DFT results

According to PBEsol, ordered AgBr0.25Cl0.75 in Pm-3m has a volume of 20.9 A^3/atom.